We ran r2SCAN-D4//PBE0-D3(BJ) on the gas-phase reaction [Cd(OtBu)2]2 → 2 Cd(OtBu)2 (remark: not checked against measurements) and found that its dissociation enthalpy at 298 K is 159.0 kJ/mol.

We ran ωB97M(2)//PBE0-D3(BJ) on the gas-phase reaction [LiMe]2 → 2 LiMe and found that its dissociation enthalpy at 298 K is 181.9 kJ/mol.

We ran r2SCAN-D4//PBE0-D3(BJ) on the gas-phase reaction [GaCl2(OAc)]2 → 2 GaCl2(OAc) (remark: not checked against measurements) and found that its dissociation enthalpy at 298 K is 105.6 kJ/mol.

When the gas-phase reaction [AlH2Cl]2 → 2 AlH2Cl is calculated with ωB97M(2)//PBE0-D3(BJ) (remark: not checked against measurements), the dissociation enthalpy at 298 K is 122.7 kJ/mol.

We ran optB88-vdW//PBE0-D3(BJ) on the gas-phase reaction Mo2Cl8 → 2 MoCl4 (remark: not checked against measurements; a ground state's spin is unsure) and found that its dissociation enthalpy at 298 K is 41.4 kJ/mol.

We ran CCSD(T)//PBE0-D3(BJ) on the gas-phase reaction [AlHMe2]2 → 2 AlHMe2 (remark: not checked against measurements) and found that its dissociation enthalpy at 298 K is 145.0 kJ/mol.

We ran CCSD(T)//PBE0-D3(BJ) on the gas-phase reaction [Ir(CO)4]2 → 2 Ir(CO)4 (remark: not checked against measurements; the dimer is a loose pair) and found that its dissociation enthalpy at 298 K is 198.0 kJ/mol.

When the gas-phase reaction [Sn(OH)4]2 → 2 Sn(OH)4 is calculated with ωB97M(2)//PBE0-D3(BJ) (remark: not checked against measurements), the dissociation enthalpy at 298 K is 125.2 kJ/mol.

We ran PBE0-D3(BJ) on the gas-phase reaction [Cu(NMe2)]2 → 2 Cu(NMe2) (remark: not checked against measurements) and found that its dissociation enthalpy at 298 K is 238.9 kJ/mol and its reaction entropy at 298 K and 1 bar is 197 J/(mol K).

When the gas-phase reaction [YPh3]2 → 2 YPh3 is calculated with ωB97M(2)//PBE0-D3(BJ) (remark: not checked against measurements), the dissociation enthalpy at 298 K is 318.5 kJ/mol.

When the gas-phase reaction [InMe2(vinyl)]2 → 2 InMe2(vinyl) is calculated with PBE0-D3(BJ) (remark: not checked against measurements), the dissociation enthalpy at 298 K is 82.3 kJ/mol and the reaction entropy at 298 K and 1 bar is 201 J/(mol K).

We ran r2SCAN-D4//PBE0-D3(BJ) on the gas-phase reaction [Be(NH2)2]2 → 2 Be(NH2)2 (remark: not checked against measurements) and found that its dissociation enthalpy at 298 K is 206.8 kJ/mol.

When the gas-phase reaction [CdMe2]2 → 2 CdMe2 is calculated with ωB97M-V//PBE0-D3(BJ) (remark: not checked against measurements; the dimer is a loose pair), the dissociation enthalpy at 298 K is 8.8 kJ/mol, the Gibbs energy of reaction at 298 K and 1 bar is -21 kJ/mol, the Gibbs energy of reaction at 500 K and 1 bar is -47 kJ/mol and the Gibbs energy of reaction at 700 K and 1 bar is -73 kJ/mol.

We ran PBE0-D3(BJ) on the gas-phase reaction [ZnClBr]2 → 2 ZnClBr (remark: not checked against measurements) and found that its dissociation enthalpy at 298 K is 89.2 kJ/mol and its reaction entropy at 298 K and 1 bar is 147 J/(mol K).

We ran CCSD(T)//PBE0-D3(BJ) on the gas-phase reaction [Zn(NH2)2]2 → 2 Zn(NH2)2 (remark: not checked against measurements) and found that its dissociation enthalpy at 298 K is 151.0 kJ/mol.

We ran ωB97M-V//PBE0-D3(BJ) on the gas-phase reaction [Al(NMe2)3]2 → 2 Al(NMe2)3 (remark: not checked against measurements) and found that its dissociation enthalpy at 298 K is 203.2 kJ/mol, its Gibbs energy of reaction at 298 K and 1 bar is 141 kJ/mol, its Gibbs energy of reaction at 500 K and 1 bar is 99 kJ/mol and its Gibbs energy of reaction at 700 K and 1 bar is 58 kJ/mol.